First-principles data

Pb2BiNbO6 [P4/mmm, No. 123]; SevenNet-0 (machine-learned potential); lowest optical phonon at the zone centre (negative if imaginary) -240.1 cm⁻¹